1. alpha-dilithium oxide, +2.4% biaxial strain parallel to (110): r²SCAN-L (remark: doubtful: the result may have an error that comes from the set-up or the analysis) average in-plane stress (tensile positive) 4.859 GPa
2. Al2AsGaN2 in P3m1: HSE (remark: doubtful: it includes the strain energy of another functional's geometry) E_form -0.70 eV per atom
3. ordered Ge0.125Si0.875 in I-42m, +3% biaxial strain parallel to (001): PET-MAD-S 1.6 (machine-learned potential) cell volume per atom 21.2 Å^3/atom
4. HP-LaPdSn, +4.5% [11-20] uniaxial strain: HSE near-Fermi-level density of states (DOS, window half-width ≈ 0.2 eV) 0.213 states/eV per atom, strain energy 13.73 meV atom⁻¹, longitudinal stress in uniaxial tension (+) or compression (−) 4.033 GPa
5. Co4N in Pm-3m, +2.4% biaxial strain in the (001) plane: r²SCAN computed E_gap 0.00 eV
6. Al2AuTi in P4/mmm: LDA E_form -0.57 eV per atom
7. Hg5MgSe4Te2 in P3m1: HISS cell volume per atom 30.4 Å^3/atom
8. CsPb2F5 in I4/mmm, +0.8% uniaxial strain along [100]: optB86b-vdW computed E_gap 3.71 eV
9. Bi3Br4SbTe4 in Cm: rVV10 hole effective mass (harmonic mean over directions) 0.911 m_e, shear modulus (VRH average) 8.82 GPa, Young's modulus (Voigt–Reuss–Hill average) 23.21 GPa, highest Γ-point phonon frequency of the simulation cell 156.6 cm^-1, ΔE_mix vs. P21/m SbTeBr and P21/m BiTeBr -0.582 meV atom⁻¹, ν_H 0.315
10. TiPtSi in F-43m, at 3 GPa: r²SCAN cell volume per atom 16.6 Å^3/atom
11. Ag2GeMgSe2Te2 in C2: GGA-PBEsol E_form -0.30 eV per atom
12. lanthanum zirconium oxide in C2/m: r²SCAN lattice parameter a 7.188 angstrom, cell parameter along the b axis 10.04 angstrom, cell length c 5.651 angstrom, density 4.738 g/cm³, average nearest-neighbor distance ⟨d_NN⟩ 2.058 angstrom, conventional unit-cell parameter β 100.5 degrees [measured: La2Zr2O7 (pyrochlore, Fd-3m): density = 6 g/cm³ (theoretical density from XRD lattice parameter, X-ray diffraction)]
13. AsCd2P3Si2 in C2, cell parameters taken from Mg2Si2P3As: r²SCAN computed E_gap 1.36 eV
14. MgS2SeZn2 in I-4m2: LDA E_form -1.04 eV per atom
15. Cu2Sb-type manganese aluminum germanide, -1% [001] uniaxial strain: GGA-PBEsol lowest zone-center optical phonon frequency (negative if imaginary) 124.6 cm^-1
16. Ag2LaY3 in P4/mmm: GGA-PBEsol near-Fermi-level density of states (DOS, window half-width ≈ 0.2 eV) 1.155 states/eV per atom, shear modulus (VRH average) 27.02 GPa, Young's modulus (Voigt–Reuss–Hill average) 68.80 GPa, C11 82.78 GPa, C12 37.70 GPa, C13 36.97 GPa
17. L12 NiPt3 in Pm-3m: LDA (remark: without LO-TO splitting) highest optical phonon frequency at Γ 218 cm^-1
18. Ni2AuIn in P4/mmm: rev-vdW-DF2 (remark: without LO-TO splitting) highest optical phonon frequency at Γ 218 cm^-1
19. H2Mg2O3 in P-3m1, -3% [11-20] uniaxial strain: DD-r²SCANH computed minimum direct band gap 8.127 eV
20. BaCd3Zn in I4mm: r²SCAN density 6.723 g/cm³, average nearest-neighbor distance ⟨d_NN⟩ 2.943 angstrom, lattice parameter a 4.708 angstrom, cell length c 12.03 angstrom, mean first-shell distance ⟨R⟩ for the Cd site 2.878 angstrom
21. O8Sr6Zr in Fm-3m: rigid-ion Morse (force field) cell volume per atom 17.7 Å^3/atom
22. NiTiZr2 in P4mm: MACE-MPA-0 (machine-learned potential) (remark: without LO-TO splitting) highest optical phonon frequency at Γ 203 cm^-1
23. CsI6Sb in R-3m: GGA-PBEsol B_0 16 GPa
24. HfNW2 in P4/nmm: r²SCAN lowest zone-center optical phonon frequency (negative if imaginary) 83.26 cm^-1
25. 1T-HfS2 in P-3m1: PET-OMAD-S+D3(BJ) (machine-learned potential) cell volume per atom 20.3 Å^3/atom
26. Ca6Cd3In2Mg in I4mm: r²SCAN near-Fermi-level density of states (DOS, window half-width ≈ 0.4 eV) 0.561 states/eV per atom, highest Γ-point phonon frequency of the simulation cell 209.1 cm^-1
27. Cu3IrRh2 in Amm2: r²SCAN+SOC near-Fermi-level density of states (DOS, window half-width ≈ 0.4 eV) 1.034 states/eV per atom
28. AlAs3Ga3P in Pmm2, -0.75% [010] uniaxial strain: GFN1-xTB (tight binding) cell volume per atom 23.0 Å^3/atom
29. Pb4S5Zn in I4: LDA E_form -0.67 eV per atom
30. Al2As5GaIn2 in Imm2: GGA-PBEsol B_0 64 GPa
31. BeGe2MgP4 in I-4: r²SCAN cell volume per atom 19.7 Å^3/atom
32. Ba2KOP in P4/mmm: GGA-PBEsol lowest zone-center optical phonon frequency (negative if imaginary) -49.19 cm^-1